Computed values

rSCAN run on Ca₂MgTeO₆ (space group C2/m) finished: conduction-band effective mass = 0.52 mₑ
DFT (PBEsol) run on LiAgIn₂Te₄ (space group I4̄) finished: softest optical mode frequency at q = 0 (negative if unstable) = 33.78 1/cm